Simulation summary

filled skutterudite CeOs<sub>4</sub>P<sub>12</sub> was studied in MS2, where its formation energy equals -0.57 eV per atom.
Within r²SCAN0, MgGa<sub>2</sub>S<sub>4</sub> (magnesium gallium sulfide) (C2/c) is found to have a theoretical least direct gap of 4.32 eV.
Within r²SCAN+D4, Ba3MgTa2O9 (P-3m1) is found to have a theoretical least direct gap of 4.07 eV.
matlockite-type BiOCl was studied in BLYP (remark: it relaxed far from the starting structure), where its highest phonon at Γ with LO-TO splitting equals 494 cm⁻¹.